DFT results

According to DFT (r2SCAN), Au1 Ta2 (space group P42/mnm) has an electronic DOS at the Fermi energy of 0.79 per eV per atom.

According to DFT (r2SCAN), ordered CuSe0.5S0.5 (space group P-4m2) has an electronic DOS at the Fermi energy of 0.82 per eV per atom.

At the DFT (r2SCAN) level, Mn2 Ta1 Ti1 (space group P4/mmm) shows an electronic DOS at the Fermi energy of 0.54 per eV per atom.

According to r2SCAN+rVV10, Mn1 Ni3 Se8 (space group R-3m) has an electronic DOS at the Fermi energy of 0.35 per eV per atom.